{"formula": "NaIn2GaF6", "sg": "Fm-3m", "case": "Al substituting for Ga, 1 in 4", "xc": "PET-OMat-S (machine-learned potential)", "substitutional energy [eV]": -3.59}